{"compound": "bertrandite (Be4Si2O7(OH)2)", "method": "DFT-r2SCAN", "upper limit of the energy barrier to polarisation reversal [meV atom⁻¹]": 251, "upper limit on the depth of the polar energy well [meV atom⁻¹]": 251, "excess energy of the non-polar reference phase over the polar crystal [meV atom⁻¹]": 251}
{"compound": "monoclinic Cu2SiS3", "space_group": "Cc", "method": "DFT-r2SCAN", "upper limit of the energy barrier to polarisation reversal [meV atom⁻¹]": 137, "upper limit on the depth of the polar energy well [meV atom⁻¹]": 96.1, "upper limit of the intrinsic coercive field [MV/cm]": 96.6}
{"compound": "AsOF", "space_group": "Cc", "method": "r2SCAN+rVV10", "upper limit of the energy barrier to polarisation reversal [meV atom⁻¹]": 170, "upper limit on the depth of the polar energy well [meV atom⁻¹]": 170, "upper limit of the intrinsic coercive field [MV/cm]": 30.7}
{"compound": "TaTeO5", "space_group": "P1", "method": "DFT-r2SCAN", "upper limit of the energy barrier to polarisation reversal [meV atom⁻¹]": 77.6, "upper limit on the depth of the polar energy well [meV atom⁻¹]": 74.2, "upper limit of the intrinsic coercive field [MV/cm]": 88.5}
{"compound": "As2O3", "space_group": "P21", "method": "r2SCAN+rVV10", "upper limit of the energy barrier to polarisation reversal [meV atom⁻¹]": 66.3, "upper limit on the depth of the polar energy well [meV atom⁻¹]": -4.4, "upper limit of the intrinsic coercive field [MV/cm]": 63.4}
{"compound": "Mg2(PO4)Cl", "space_group": "Pna2_1", "method": "DFT-r2SCAN", "upper limit of the energy barrier to polarisation reversal [meV atom⁻¹]": 93.7, "upper limit on the depth of the polar energy well [meV atom⁻¹]": 75.2, "excess energy of the non-polar reference phase over the polar crystal [meV atom⁻¹]": 75.2}